Calculated properties

WC run on L12 VPd3 finished: magnetic moment = 0.3 μB/atom
MS-PBEl run on CrCoPt2 (space group P4/mmm) finished: magnetic moment = 1.1 μB/atom
rSCAN run on PdNi2Al (space group P4/mmm), under uniaxial strain of -1% in the [001] direction finished: magnetic moment = 0.2 μB/atom
DFT (LDA) run on Eu3Mg2Cu2P4 (space group P-3m1) finished: magnetic moment = 1.9 μB/atom
DFT (PBEsol) run on Mg3Mn3Se4Te2 (space group P3m1), on the lattice of Mg3Zn3Se4Te2 finished: magnetic moment = 1.2 μB/atom
HISS run on Rh2NiCu4 (space group I4/mmm), in the Rh2NiZn4 lattice finished: magnetic moment = 0.4 μB/atom
DFT (PBEsol) run on La2Cr4SiGe3C2 (space group I4mm) finished: magnetic moment = 0.1 μB/atom
hybrid DFT (HSE06) run on tau-MnAl finished: magnetic moment = 1.8 μB/atom